Simulation summary

Calculations on the (100) surface of CrB-type LaGa (Cmcm) (8.9 Å film) with MS-PBEl yield a density of states within about 0.2 eV of the Fermi level of 0.918 states/eV per atom.

With HSEsol, we obtain for the Nb3W4Mo(1 1 0) surface (P4mm, #99) (9.0 Å thick film) a density of states within about 0.2 eV of the Fermi level of 0.545 states/eV per atom.

Calculations on the (110) surface of Sr3Bi2O (Cmcm) (3.8 Å film) with HSE06 yield a density of states within about 0.2 eV of the Fermi level of 1.000 states/eV per atom.

Calculations on the SrYPt2P2(11-20) surface (P-3m1, #164) (4.1 Å thick film) with HSE06 yield a density of states within about 0.2 eV of the Fermi level of 0.254 states/eV per atom.

With r2SCAN+rVV10, we obtain for the YTi2Co2(1 0 0) surface (I4/mmm, #139) (12.3 Å thick film) a density of states within about 0.2 eV of the Fermi level of 0.944 states/eV per atom.

Calculations on the LaPdAuSn2(0 1 0) surface (P21/m, #11) (4.6 Å thick film) with HSE06 yield a density of states within about 0.2 eV of the Fermi level of 0.608 states/eV per atom.

Calculations on Ca3MgAg2 (P4/mmm, #123) with HSE06 yield a density of states within about 0.2 eV of the Fermi level of 0.686 states/eV per atom.

With PBEsol, we obtain for the Ir3Co4(11-20) surface (R3m, #160) (5.2 Å thick film) a density of states within about 0.2 eV of the Fermi level of 1.368 states/eV per atom, a spin polarisation near the Fermi level of -22.49 % and a largest spin moment on one atom of 1.895 μB.